Pd2NiAl (#139) by DFT (r2SCAN) → unscreened plasma frequency 3.88 eV, Fermi-surface rms average of v_F 3.28 ×10⁵ m/s, ρλ 13.3 ×10⁻¹⁶ Ω m², ħω_p,min 3.57 eV, maximum plasma energy ħω_p 4.43 eV, best-axis ρλ 11.1 ×10⁻¹⁶ Ω m²
YbNiGa4 (#63) by DFT (r2SCAN) → reflectance at 450 nm 62 %, reflectance at 550 nm 62 %, reflectance at 633 nm 63 %, reflectance at 650 nm 64 %